First-principles data

When the initial uptake of tetrakis(dimethylamido)hafnium after the inhibitor butanethiol (100 Pa; a full layer wherever it stays) on TiN(111) bearing a full monolayer of O on the next N sites, one third of them capped with H, vs. amorphous HfO$_2$ at 6.7 OH/nm² (at 10 Pa precursor) is calculated with transition-state theory on rev-vdW-DF2//r2SCAN+rVV10 (no better than guessing on published processes) (remark: this method missed its lab check on sticking probabilities; first steps on ideal surfaces, not a film's selectivity; one patch of a glass that a learned potential made; the limits are for a further step that takes 1 s or no time; this approach missed its lab check on selectivity; uptake on HfO2 may be too low; uptake on oxidised TiN is rough), the lower-bound estimate of the decadic logarithm of the uptake-rate ratio of oxidised TiN to HfO$_2$ at 150 °C is 0.0, the lower-bound estimate of the decadic logarithm of the uptake-rate ratio of oxidised TiN to HfO$_2$ at 250 °C is 0.3, the log10 of the oxidized-TiN/HfO$_2$ uptake rate ratio, upper limit, at 150 °C is 9.2 and the log10 of the oxidized-TiN/HfO$_2$ uptake rate ratio, upper limit, at 250 °C is 9.6.